Relaxed structures from a DFT study of Mn substituting for Ti at the coincidence interface of C54 TiSi2(001) with Ti-terminated TiN(111)

They can include metastable forms and reference structures, such as a clean host or a free molecule. Learned potentials proposed many of the starting structures, and made any amorphous part.

A slab (MnN57Si84Ti117, net moment 8 μB), relaxed in r2SCAN with the first 59 atoms held:
259
Lattice="11.873 4.1324 0 2.3153 12.3972 0 0 0 33.44" pbc="T T F"
N 5.993 2.881 12.629
N 10.833 10.036 12.637
N 9.554 12.662 12.638
N 11.152 15.067 12.637
N 1.489 0.721 12.671
N 3.136 3.07 12.661
N 10.489 5.062 12.72
N 7.623 5.269 12.656
N 4.684 5.479 12.679
N 1.853 5.725 12.714
N 12.097 7.457 12.729
N 9.222 7.666 12.7
N 6.315 7.886 12.724
N 3.45 8.088 12.681
N 7.937 10.29 12.687
N 5.061 10.464 12.736
N 2.166 10.709 12.698
N 12.441 12.46 12.67
N 6.671 12.865 12.661
Ti 6.109 4.567 13.722
Ti 10.93 11.698 13.731
Ti 4.564 2.109 13.843
Ti 7.717 6.919 13.849
Ti 9.324 9.356 13.83
Ti 5.141 12.143 13.834
Ti 1.655 2.391 13.873
Ti 8.968 4.285 13.901
Ti 3.227 4.673 13.916
Ti 4.81 7.104 13.888
Ti 1.941 7.447 13.91
Ti 12.232 9.164 13.885
Ti 3.497 9.743 13.884
Ti 8.077 11.992 13.892
Ti 2.341 12.381 13.874
Ti 12.467 14.15 13.855
Ti 9.672 14.332 13.866
Ti 10.572 6.721 13.986
Ti 6.492 9.552 13.988
Si 6.182 6.657 16.047
Si 10.833 9.557 16.049
Si 13.532 13.508 16.039
Si 8.488 13.602 16.032
Si 1.203 1.204 16.094
Si 3.486 2.709 16.054
Si 8.522 5.519 16.061
Si 8.543 10.79 16.062
Si 3.856 11.013 16.078
Si 10.798 15.091 16.07
Ti 6.071 3.892 16.218
Si 3.765 5.577 16.19
Si 1.316 6.602 16.196
Ti 10.915 12.4 16.217
Ti 1.279 3.96 16.28
Ti 10.782 3.991 16.3
Ti 3.899 8.213 16.301
Ti 8.494 8.15 16.286
Ti 6.212 12.269 16.264
Si 6.184 9.599 16.443
Si 10.831 6.714 16.457
Ti 4.488 2.155 6.504
Ti 1.608 2.373 6.51
Ti 8.991 4.333 6.506
Ti 6.106 4.551 6.503
Ti 3.222 4.767 6.507
Ti 10.603 6.722 6.513
Ti 7.722 6.941 6.51
Ti 4.84 7.161 6.512
Ti 1.958 7.377 6.51
Ti 12.215 9.114 6.511
Ti 9.335 9.328 6.511
Ti 6.455 9.549 6.514
Ti 3.575 9.77 6.515
Ti 10.95 11.723 6.502
Ti 8.069 11.939 6.505
Ti 5.189 12.158 6.512
Ti 2.312 12.38 6.511
Ti 12.569 14.12 6.505
Ti 9.687 14.336 6.499
N 2.988 1.429 7.669
N 7.487 3.607 7.662
N 4.602 3.824 7.662
N 1.723 4.041 7.671
N 11.983 5.781 7.675
N 9.105 5.998 7.674
N 6.219 6.217 7.67
N 3.337 6.436 7.67
N 10.717 8.387 7.674
N 7.835 8.604 7.674
N 4.955 8.823 7.676
N 2.077 9.044 7.672
N 12.332 10.782 7.669
N 9.449 10.995 7.667
N 6.569 11.213 7.671
N 3.691 11.435 7.677
N 11.066 13.393 7.661
N 8.183 13.608 7.662
N 12.685 15.787 7.67
Ti 1.488 0.704 8.904
Ti 5.984 2.88 8.884
Ti 3.102 3.097 8.897
Ti 10.485 5.057 8.91
Ti 7.602 5.276 8.893
Ti 4.717 5.49 8.892
Ti 1.841 5.707 8.904
Ti 12.099 7.447 8.909
Ti 9.216 7.665 8.908
Ti 6.334 7.882 8.91
Ti 3.455 8.1 8.91
Ti 10.832 10.054 8.895
Ti 7.947 10.27 8.903
Ti 5.069 10.488 8.909
Ti 2.19 10.711 8.903
Ti 12.447 12.45 8.89
Ti 9.564 12.664 8.885
Ti 6.682 12.879 8.895
Ti 11.184 15.062 8.893
N 4.486 2.15 10.164
N 1.604 2.374 10.187
N 8.989 4.336 10.173
N 6.1 4.553 10.16
N 3.214 4.766 10.177
N 10.604 6.72 10.19
N 7.723 6.94 10.186
N 4.831 7.161 10.185
N 1.955 7.378 10.178
N 12.216 9.111 10.184
N 9.331 9.321 10.183
N 6.448 9.542 10.194
N 3.571 9.765 10.191
N 10.947 11.72 10.165
N 8.058 11.936 10.171
N 5.184 12.152 10.183
N 12.565 14.125 10.172
N 9.678 14.332 10.156
N 14.18 16.515 10.19
Ti 7.493 3.609 11.425
Ti 4.593 3.826 11.432
Ti 6.208 6.224 11.443
Ti 12.337 10.777 11.444
Ti 9.438 10.984 11.431
Ti 11.062 13.396 11.428
Ti 8.186 13.605 11.437
Ti 2.983 1.427 11.451
Ti 1.724 4.044 11.482
Ti 11.985 5.787 11.489
Ti 9.107 5.996 11.475
Ti 3.337 6.426 11.472
Ti 10.722 8.378 11.473
Ti 7.82 8.6 11.484
Ti 4.952 8.828 11.498
Ti 2.057 9.044 11.457
Ti 6.563 11.204 11.478
Ti 3.681 11.435 11.461
Ti 12.684 15.79 11.473
Ti 4.93 1.944 18.238
Ti 12.07 14.346 18.24
Si 7.37 3.346 18.297
Si 2.591 3.351 18.342
Si 4.87 4.685 18.314
Ti 7.309 6.072 18.322
Si 2.542 8.797 18.342
Ti 9.693 10.209 18.302
Si 2.58 11.589 18.331
Si 12.118 11.604 18.305
Si 4.854 12.962 18.312
Si 9.622 12.956 18.285
Si 9.635 4.716 18.388
Ti 12.089 6.049 18.427
Ti 2.556 6.072 18.391
Si 4.991 7.458 18.409
Si 9.68 7.463 18.425
Si 7.316 8.811 18.42
Si 12.008 8.808 18.389
Ti 4.905 10.232 18.412
Si 7.356 11.564 18.357
Si 9.716 11.623 20.43
Si 7.23 12.966 20.443
Si 12.006 12.968 20.437
Ti 9.647 14.344 20.446
Si 0.161 0.518 20.532
Ti 2.573 1.944 20.492
Si 4.995 3.322 20.451
Si 2.539 4.677 20.505
Si 7.27 4.661 20.482
Ti 4.944 6.048 20.503
Ti 9.698 6.063 20.529
Si 7.335 7.445 20.507
Si 2.592 7.468 20.497
Si 12.104 7.47 20.509
Si 4.903 8.81 20.51
Si 9.667 8.843 20.482
Ti 2.542 10.207 20.491
Ti 7.296 10.223 20.508
Ti 12.073 10.226 20.477
Si 4.952 11.634 20.516
Si 12.07 15.722 20.468
Si 10.821 10.899 22.547
Si 1.357 2.63 22.641
Si 6.109 2.616 22.618
Ti 3.769 3.996 22.619
Ti 8.523 4.009 22.621
Si 1.404 5.387 22.634
Si 3.714 6.748 22.6
Si 8.463 6.735 22.611
Ti 6.118 8.134 22.631
Ti 10.864 8.126 22.595
Si 3.765 9.54 22.608
Si 8.523 9.515 22.577
Si 6.067 10.895 22.648
Ti 8.484 12.292 22.559
Ti 13.229 12.286 22.603
Si 6.133 13.652 22.62
Si 10.888 13.685 22.558
Si 6.169 5.389 22.655
Si 10.939 5.399 22.665
Ti 3.724 12.282 22.652
Si 13.191 15.026 22.651
Si 8.443 10.877 24.646
Si 3.732 5.408 24.744
Ti 3.742 8.139 24.719
Ti 8.483 8.145 24.708
Si 10.912 9.556 24.651
Ti 10.873 12.276 24.674
Si 8.549 13.621 24.74
Si 10.86 14.99 24.736
Si 1.385 1.279 24.775
Si 3.776 2.612 24.751
Ti 1.362 4.01 24.834
Ti 6.136 3.994 24.841
Si 8.493 5.416 24.758
Si 1.306 6.776 24.756
Si 6.061 6.768 24.795
Si 10.806 6.798 24.778
Si 6.18 9.515 24.778
Si 3.754 10.866 24.763
Ti 6.118 12.282 24.833
Si 13.297 13.642 24.776
Ti 10.904 4.015 24.859
Mn 9.679 10.217 26.455
Ti 5.034 1.851 26.844
Si 2.799 3.233 26.897
Si 7.533 3.204 26.869
Si 9.496 4.782 26.888
Si 4.773 4.864 26.888
Ti 2.432 6.056 26.872
Ti 7.307 6.189 26.899
Ti 12.012 6.173 26.869
Si 2.644 8.774 26.946
Si 11.788 8.966 26.887
Ti 5.046 10.215 26.892
Si 2.723 11.427 26.901
Si 7.571 11.47 26.88
Si 11.834 11.476 26.936
Si 9.694 12.705 26.946
Si 4.699 13.063 26.913
Ti 12.053 14.231 26.883
Si 4.811 7.504 26.96
Si 9.67 7.732 26.976
Si 7.529 8.961 26.964

A slab (MnN57Si84Ti117, net moment 8 μB), relaxed in r2SCAN with the first 59 atoms held:
259
Lattice="11.873 4.1324 0 2.3153 12.3972 0 0 0 33.44" pbc="T T F"
N 5.993 2.881 12.629
N 10.833 10.036 12.637
N 9.554 12.662 12.638
N 11.152 15.067 12.637
N 1.489 0.721 12.671
N 3.136 3.07 12.661
N 10.489 5.062 12.72
N 7.623 5.269 12.656
N 4.684 5.479 12.679
N 1.853 5.725 12.714
N 12.097 7.457 12.729
N 9.222 7.666 12.7
N 6.315 7.886 12.724
N 3.45 8.088 12.681
N 7.937 10.29 12.687
N 5.061 10.464 12.736
N 2.166 10.709 12.698
N 12.441 12.46 12.67
N 6.671 12.865 12.661
Ti 6.109 4.567 13.722
Ti 10.93 11.698 13.731
Ti 4.564 2.109 13.843
Ti 7.717 6.919 13.849
Ti 9.324 9.356 13.83
Ti 5.141 12.143 13.834
Ti 1.655 2.391 13.873
Ti 8.968 4.285 13.901
Ti 3.227 4.673 13.916
Ti 4.81 7.104 13.888
Ti 1.941 7.447 13.91
Ti 12.232 9.164 13.885
Ti 3.497 9.743 13.884
Ti 8.077 11.992 13.892
Ti 2.341 12.381 13.874
Ti 12.467 14.15 13.855
Ti 9.672 14.332 13.866
Ti 10.572 6.721 13.986
Ti 6.492 9.552 13.988
Si 6.182 6.657 16.047
Si 10.833 9.557 16.049
Si 13.532 13.508 16.039
Si 8.488 13.602 16.032
Si 1.203 1.204 16.094
Si 3.486 2.709 16.054
Si 8.522 5.519 16.061
Si 8.543 10.79 16.062
Si 3.856 11.013 16.078
Si 10.798 15.091 16.07
Ti 6.071 3.892 16.218
Si 3.765 5.577 16.19
Si 1.316 6.602 16.196
Ti 10.915 12.4 16.217
Ti 1.279 3.96 16.28
Ti 10.782 3.991 16.3
Ti 3.899 8.213 16.301
Ti 8.494 8.15 16.286
Ti 6.212 12.269 16.264
Si 6.184 9.599 16.443
Si 10.831 6.714 16.457
Ti 4.488 2.155 6.504
Ti 1.608 2.373 6.511
Ti 8.991 4.333 6.507
Ti 6.106 4.551 6.503
Ti 3.222 4.767 6.507
Ti 10.603 6.722 6.513
Ti 7.722 6.941 6.51
Ti 4.84 7.161 6.512
Ti 1.958 7.377 6.51
Ti 12.215 9.114 6.511
Ti 9.335 9.328 6.511
Ti 6.455 9.548 6.514
Ti 3.575 9.77 6.515
Ti 10.95 11.723 6.502
Ti 8.069 11.939 6.505
Ti 5.189 12.158 6.512
Ti 2.312 12.38 6.511
Ti 12.569 14.12 6.505
Ti 9.687 14.336 6.499
N 2.988 1.429 7.669
N 7.487 3.607 7.662
N 4.602 3.824 7.663
N 1.723 4.041 7.671
N 11.983 5.781 7.675
N 9.105 5.998 7.674
N 6.219 6.217 7.67
N 3.337 6.436 7.67
N 10.717 8.386 7.674
N 7.835 8.604 7.674
N 4.955 8.823 7.676
N 2.077 9.044 7.673
N 12.332 10.782 7.669
N 9.449 10.995 7.667
N 6.569 11.213 7.671
N 3.691 11.435 7.677
N 11.066 13.393 7.661
N 8.183 13.608 7.662
N 12.685 15.787 7.67
Ti 1.488 0.704 8.904
Ti 5.985 2.88 8.884
Ti 3.102 3.097 8.897
Ti 10.485 5.057 8.91
Ti 7.602 5.276 8.893
Ti 4.717 5.49 8.892
Ti 1.841 5.707 8.904
Ti 12.099 7.447 8.909
Ti 9.216 7.665 8.908
Ti 6.334 7.882 8.91
Ti 3.455 8.1 8.91
Ti 10.832 10.054 8.895
Ti 7.947 10.27 8.903
Ti 5.069 10.488 8.909
Ti 2.19 10.711 8.903
Ti 12.447 12.45 8.89
Ti 9.565 12.664 8.885
Ti 6.682 12.879 8.895
Ti 11.184 15.062 8.893
N 4.486 2.15 10.164
N 1.604 2.374 10.187
N 8.989 4.336 10.173
N 6.1 4.553 10.16
N 3.214 4.766 10.177
N 10.604 6.72 10.19
N 7.723 6.94 10.186
N 4.831 7.16 10.185
N 1.955 7.378 10.178
N 12.216 9.111 10.184
N 9.331 9.321 10.183
N 6.448 9.542 10.195
N 3.571 9.765 10.191
N 10.947 11.72 10.165
N 8.058 11.936 10.171
N 5.184 12.152 10.183
N 12.565 14.125 10.172
N 9.678 14.332 10.156
N 14.18 16.515 10.19
Ti 7.493 3.609 11.426
Ti 4.593 3.826 11.432
Ti 6.208 6.224 11.443
Ti 12.336 10.777 11.444
Ti 9.438 10.984 11.431
Ti 11.062 13.397 11.428
Ti 8.186 13.605 11.437
Ti 2.983 1.427 11.451
Ti 1.724 4.044 11.482
Ti 11.985 5.787 11.489
Ti 9.107 5.997 11.475
Ti 3.337 6.426 11.472
Ti 10.722 8.378 11.473
Ti 7.82 8.6 11.484
Ti 4.952 8.828 11.498
Ti 2.057 9.044 11.457
Ti 6.563 11.204 11.478
Ti 3.681 11.436 11.461
Ti 12.684 15.79 11.473
Ti 4.929 1.935 18.238
Ti 12.069 14.348 18.239
Si 2.587 3.346 18.332
Si 7.368 3.34 18.298
Si 4.873 4.682 18.304
Ti 7.311 6.073 18.322
Si 2.543 8.804 18.334
Ti 9.695 10.211 18.317
Si 2.581 11.593 18.331
Si 12.121 11.609 18.304
Si 4.852 12.957 18.31
Si 9.619 12.95 18.296
Si 9.637 4.72 18.389
Ti 2.559 6.074 18.375
Ti 12.088 6.051 18.428
Si 4.994 7.462 18.401
Si 9.684 7.47 18.432
Si 7.317 8.816 18.425
Si 12.011 8.812 18.39
Ti 4.906 10.233 18.412
Si 7.359 11.562 18.367
Si 5.004 3.312 20.434
Si 11.992 12.973 20.439
Si 0.162 0.518 20.53
Ti 2.581 1.939 20.479
Si 2.542 4.68 20.467
Si 7.28 4.66 20.476
Ti 4.947 6.046 20.484
Ti 9.697 6.063 20.533
Si 7.34 7.445 20.511
Si 2.583 7.469 20.467
Si 12.087 7.476 20.508
Si 4.908 8.809 20.505
Si 9.655 8.841 20.511
Ti 2.542 10.208 20.485
Ti 7.299 10.222 20.526
Ti 12.051 10.237 20.478
Si 4.962 11.632 20.522
Si 9.718 11.627 20.469
Si 7.239 12.957 20.461
Ti 9.655 14.341 20.458
Si 12.07 15.721 20.469
Si 1.352 2.601 22.594
Si 6.111 2.627 22.604
Ti 3.759 3.986 22.567
Ti 8.52 4 22.617
Si 1.407 5.383 22.555
Si 6.17 5.386 22.632
Si 8.469 6.745 22.622
Si 3.716 6.769 22.557
Ti 6.124 8.146 22.63
Ti 10.872 8.138 22.63
Si 3.772 9.549 22.596
Si 8.525 9.539 22.619
Si 10.826 10.898 22.628
Ti 8.475 12.283 22.611
Ti 13.237 12.297 22.568
Si 6.135 13.664 22.634
Si 10.884 13.656 22.605
Si 13.179 15.017 22.639
Si 10.927 5.389 22.674
Si 6.069 10.893 22.669
Ti 3.72 12.273 22.654
Si 3.795 5.41 24.639
Si 1.329 6.74 24.639
Ti 1.368 4.015 24.691
Ti 3.757 8.136 24.693
Ti 8.498 8.143 24.732
Si 8.505 10.878 24.75
Si 8.467 13.674 24.744
Si 10.845 15.006 24.747
Si 1.374 1.296 24.762
Si 3.693 2.665 24.751
Ti 6.12 4.001 24.821
Si 8.49 5.407 24.753
Si 6.062 6.765 24.773
Si 10.816 6.772 24.801
Si 6.181 9.512 24.8
Si 10.934 9.518 24.771
Si 3.75 10.855 24.764
Ti 10.876 12.281 24.82
Si 13.303 13.617 24.753
Ti 10.895 3.995 24.856
Ti 6.101 12.288 24.853
Mn 2.561 6.074 26.448
Ti 4.898 2.039 26.846
Ti 12.098 14.242 26.847
Si 7.543 3.223 26.892
Si 4.673 4.822 26.877
Si 9.52 4.852 26.895
Ti 7.192 6.056 26.885
Ti 12.064 6.189 26.906
Ti 4.933 10.092 26.906
Ti 9.803 10.229 26.882
Si 7.474 11.431 26.892
Si 2.739 11.483 26.89
Si 12.321 11.458 26.878
Si 4.703 13.068 26.889
Si 9.452 13.058 26.89
Si 2.553 3.589 26.957
Si 4.712 7.33 26.953
Si 9.585 7.506 26.961
Si 2.567 8.559 26.959
Si 7.414 8.778 26.962
Si 12.282 8.95 26.95

A slab (MnN57Si84Ti117, net moment 7.2 μB), relaxed in r2SCAN with the first 59 atoms held:
259
Lattice="11.873 4.1324 0 2.3153 12.3972 0 0 0 33.44" pbc="T T F"
N 5.993 2.881 12.629
N 10.833 10.036 12.637
N 9.554 12.662 12.638
N 11.152 15.067 12.637
N 1.489 0.721 12.671
N 3.136 3.07 12.661
N 10.489 5.062 12.72
N 7.623 5.269 12.656
N 4.684 5.479 12.679
N 1.853 5.725 12.714
N 12.097 7.457 12.729
N 9.222 7.666 12.7
N 6.315 7.886 12.724
N 3.45 8.088 12.681
N 7.937 10.29 12.687
N 5.061 10.464 12.736
N 2.166 10.709 12.698
N 12.441 12.46 12.67
N 6.671 12.865 12.661
Ti 6.109 4.567 13.722
Ti 10.93 11.698 13.731
Ti 4.564 2.109 13.843
Ti 7.717 6.919 13.849
Ti 9.324 9.356 13.83
Ti 5.141 12.143 13.834
Ti 1.655 2.391 13.873
Ti 8.968 4.285 13.901
Ti 3.227 4.673 13.916
Ti 4.81 7.104 13.888
Ti 1.941 7.447 13.91
Ti 12.232 9.164 13.885
Ti 3.497 9.743 13.884
Ti 8.077 11.992 13.892
Ti 2.341 12.381 13.874
Ti 12.467 14.15 13.855
Ti 9.672 14.332 13.866
Ti 10.572 6.721 13.986
Ti 6.492 9.552 13.988
Si 6.182 6.657 16.047
Si 10.833 9.557 16.049
Si 13.532 13.508 16.039
Si 8.488 13.602 16.032
Si 1.203 1.204 16.094
Si 3.486 2.709 16.054
Si 8.522 5.519 16.061
Si 8.543 10.79 16.062
Si 3.856 11.013 16.078
Si 10.798 15.091 16.07
Ti 6.071 3.892 16.218
Si 3.765 5.577 16.19
Si 1.316 6.602 16.196
Ti 10.915 12.4 16.217
Ti 1.279 3.96 16.28
Ti 10.782 3.991 16.3
Ti 3.899 8.213 16.301
Ti 8.494 8.15 16.286
Ti 6.212 12.269 16.264
Si 6.184 9.599 16.443
Si 10.831 6.714 16.457
Ti 4.488 2.155 6.504
Ti 1.608 2.373 6.511
Ti 8.991 4.333 6.507
Ti 6.106 4.551 6.503
Ti 3.222 4.767 6.507
Ti 10.603 6.722 6.513
Ti 7.723 6.941 6.51
Ti 4.84 7.161 6.512
Ti 1.958 7.377 6.51
Ti 12.215 9.114 6.511
Ti 9.335 9.328 6.511
Ti 6.455 9.549 6.514
Ti 3.575 9.77 6.515
Ti 10.95 11.723 6.502
Ti 8.069 11.939 6.505
Ti 5.189 12.158 6.512
Ti 2.312 12.38 6.511
Ti 12.569 14.12 6.505
Ti 9.687 14.336 6.499
N 2.988 1.429 7.669
N 7.487 3.607 7.662
N 4.602 3.824 7.663
N 1.723 4.041 7.671
N 11.983 5.781 7.675
N 9.105 5.998 7.674
N 6.219 6.217 7.67
N 3.337 6.436 7.67
N 10.717 8.386 7.674
N 7.835 8.604 7.674
N 4.955 8.823 7.676
N 2.077 9.044 7.672
N 12.332 10.782 7.669
N 9.449 10.995 7.667
N 6.569 11.213 7.671
N 3.691 11.435 7.677
N 11.066 13.393 7.661
N 8.183 13.608 7.662
N 12.685 15.787 7.67
Ti 1.488 0.704 8.904
Ti 5.985 2.88 8.884
Ti 3.102 3.097 8.897
Ti 10.485 5.057 8.91
Ti 7.602 5.276 8.893
Ti 4.717 5.49 8.892
Ti 1.841 5.707 8.904
Ti 12.099 7.447 8.909
Ti 9.216 7.665 8.908
Ti 6.334 7.882 8.91
Ti 3.455 8.1 8.91
Ti 10.832 10.054 8.895
Ti 7.947 10.27 8.903
Ti 5.069 10.488 8.909
Ti 2.19 10.711 8.903
Ti 12.447 12.45 8.89
Ti 9.564 12.664 8.885
Ti 6.682 12.879 8.895
Ti 11.184 15.062 8.893
N 4.486 2.151 10.164
N 1.604 2.374 10.188
N 8.989 4.336 10.173
N 6.1 4.553 10.16
N 3.214 4.766 10.177
N 10.604 6.72 10.19
N 7.723 6.94 10.186
N 4.831 7.161 10.185
N 1.955 7.378 10.178
N 12.216 9.111 10.184
N 9.331 9.321 10.183
N 6.448 9.542 10.194
N 3.571 9.765 10.191
N 10.947 11.72 10.165
N 8.058 11.936 10.171
N 5.184 12.152 10.183
N 12.565 14.125 10.172
N 9.678 14.332 10.156
N 14.18 16.515 10.19
Ti 7.493 3.609 11.425
Ti 4.593 3.827 11.432
Ti 6.208 6.224 11.443
Ti 12.337 10.778 11.444
Ti 9.438 10.984 11.431
Ti 11.062 13.397 11.428
Ti 8.186 13.605 11.437
Ti 2.983 1.427 11.451
Ti 1.724 4.044 11.482
Ti 11.985 5.787 11.489
Ti 9.107 5.996 11.475
Ti 3.337 6.426 11.472
Ti 10.722 8.378 11.473
Ti 7.82 8.6 11.484
Ti 4.952 8.829 11.498
Ti 2.057 9.044 11.457
Ti 6.563 11.204 11.478
Ti 3.681 11.436 11.461
Ti 12.684 15.79 11.473
Ti 4.928 1.942 18.23
Ti 12.072 14.345 18.235
Si 7.37 3.342 18.295
Si 2.591 3.355 18.339
Si 4.871 4.685 18.308
Ti 7.312 6.072 18.321
Si 2.543 8.798 18.337
Ti 9.692 10.207 18.312
Si 2.58 11.591 18.328
Si 12.121 11.601 18.305
Si 4.855 12.964 18.306
Si 9.619 12.953 18.286
Si 9.637 4.72 18.385
Ti 2.558 6.072 18.385
Ti 12.088 6.056 18.433
Si 4.993 7.455 18.404
Si 9.685 7.469 18.429
Si 7.314 8.809 18.419
Si 12.008 8.813 18.401
Ti 4.903 10.23 18.409
Si 7.356 11.557 18.355
Si 4.991 3.316 20.433
Si 9.729 11.629 20.448
Si 7.24 12.963 20.432
Si 12 12.967 20.43
Si 0.16 0.52 20.53
Ti 2.566 1.949 20.483
Si 2.528 4.682 20.497
Si 7.278 4.659 20.474
Ti 4.943 6.044 20.498
Ti 9.695 6.063 20.529
Si 7.343 7.444 20.508
Si 2.593 7.468 20.482
Si 12.091 7.481 20.528
Si 4.912 8.807 20.503
Si 9.66 8.836 20.51
Ti 2.544 10.204 20.484
Ti 7.31 10.22 20.507
Ti 12.065 10.238 20.496
Si 4.952 11.634 20.504
Ti 9.653 14.338 20.451
Si 12.071 15.719 20.46
Si 6.125 2.631 22.597
Ti 3.767 4.008 22.598
Ti 8.524 3.984 22.61
Si 1.392 5.389 22.634
Si 6.173 5.378 22.636
Si 8.47 6.735 22.618
Si 3.711 6.751 22.585
Ti 6.121 8.129 22.629
Ti 10.866 8.157 22.648
Si 3.767 9.53 22.596
Si 8.533 9.543 22.615
Si 6.063 10.875 22.607
Si 10.809 10.901 22.604
Ti 3.735 12.284 22.645
Ti 8.468 12.271 22.574
Ti 13.233 12.293 22.581
Si 6.134 13.671 22.576
Si 10.902 13.665 22.576
Si 13.185 15.023 22.633
Si 1.351 2.623 22.652
Si 10.94 5.402 22.659
Mn 10.856 12.295 24.596
Si 3.776 2.624 24.721
Si 3.689 5.409 24.725
Si 8.524 5.385 24.74
Si 1.277 6.799 24.71
Ti 3.724 8.126 24.716
Ti 8.477 8.121 24.734
Si 8.404 10.882 24.741
Ti 6.125 12.29 24.721
Si 8.551 13.632 24.696
Si 13.336 13.66 24.743
Si 10.921 14.984 24.722
Si 1.455 1.263 24.793
Ti 1.331 4.019 24.842
Ti 6.151 3.99 24.823
Ti 10.948 4.019 24.844
Si 6.052 6.749 24.769
Si 10.817 6.769 24.797
Si 6.175 9.523 24.768
Si 10.808 9.577 24.752
Si 3.767 10.845 24.751
Ti 5.127 2.026 26.797
Ti 2.401 6.127 26.827
Si 11.825 11.606 26.764
Si 9.783 12.881 26.772
Ti 12.154 14.281 26.844
Si 7.592 3.146 26.867
Si 2.775 3.218 26.869
Si 9.521 4.76 26.884
Si 4.698 4.853 26.871
Ti 7.217 5.963 26.851
Ti 12.073 6.066 26.861
Si 4.871 7.515 26.947
Si 9.658 7.474 26.947
Si 7.291 8.619 26.925
Si 2.693 8.831 26.947
Si 11.819 8.98 26.889
Ti 5.069 10.232 26.912
Ti 9.519 10.188 26.908
Si 2.791 11.484 26.883
Si 7.352 11.803 26.9
Si 4.964 12.978 26.942
